Calculated properties

N-substituted o-ZrO₂ (Pca2₁, polar) with N on 6.25% of anion sites and compensating vacancies on 3.12% of O sites, stress-free, Zr32O58N4 cell; r2SCAN+rVV10 (remark: the polar phase is strongly distorted; a more distorted form of the stress-free polar phase is lower); theoretical density: 5.970 g/cc; effective polar phonon frequency: 290 cm⁻¹
tetragonal (P42/nmc) HfO2 with Ti on 6.25% of the cation sites, clamped to the polar phase's (111) plane at +2% biaxial strain, in its own lowest orientation, one quasi-random Hf30Ti2O64 cell; r2SCAN+rVV10 (remark: the tetragonal cell is distorted, and is tetragonal only on average); theoretical density: 10.113 g/cc; effective polar phonon frequency: 214 cm⁻¹